Calculated properties

hybrid DFT (HSE06) predicts that CsCdP (P4/nmm, tetragonal) has a calculated band gap of 1.06 eV.
r2SCAN+rVV10 predicts that Rb2Sc2UTe6 (C2/m) has a calculated band gap of 0.58 eV.
hybrid DFT (HSE06) predicts that cubic langbeinite Rb$_{2}$Cd$_{2}$(SO$_{4}$)$_{3}$ has a calculated band gap of 5.99 eV.
DFT (r2SCAN) predicts that SrCaLa2Ru (P4/mmm) has a calculated band gap of 0.00 eV.
hybrid DFT (HSE06) predicts that Cs$_{2}$PtAs (Amm2, orthorhombic) has a calculated band gap of 0.00 eV.
hybrid DFT (HSE06) predicts that Tb2GeTaN5 (Cmc21) (remark: 4f levels left out) has a calculated band gap of 1.08 eV.
DFT (r2SCAN) gives Rh$_{3}$SbTe (Pmc2$_{1}$, orthorhombic) a calculated band gap of 0.00 eV.
hybrid DFT (HSE06) predicts that Sr2UMoO6 (P21/c) has a calculated band gap of 2.46 eV.
hybrid DFT (HSE06) predicts that CaInBi (Pnma, orthorhombic) has a calculated band gap of 0.00 eV.
hybrid DFT (HSE06) predicts that CsSrBr$_{2}$Cl (P4/mbm, tetragonal) has a calculated band gap of 5.88 eV.
hybrid DFT (HSE06) gives RbFe$_{2}$Br$_{8}$ (C2/m, monoclinic) a calculated band gap of 0.00 eV.
hybrid DFT (HSE06) gives C$_{14}$H$_{15}$NO$_{3}$S (P2$_{1}$, monoclinic) a calculated band gap of 3.95 eV.